{"formula": "bare (110) face of tungsten", "case": "tetraisopropoxohafnium adsorbed on a full inhibitor layer of (dimethylamino)trimethylsilane (bound by SiMe3(NMe2) → SiC5H14N* + ½ H2; 2.0 per nm²), less one molecule per cell,, 1.48 nm² cell", "xc": "r2SCAN+rVV10", "shortest H–W distance between the molecule and the surface (H in the molecule, W in the surface) [Å]": 2.98, "z-position of the precursor Hf relative to the top heavy atom of the undisturbed layer [Å]": 1.7, "Bader net charge of the adsorbate [e]": -0.14}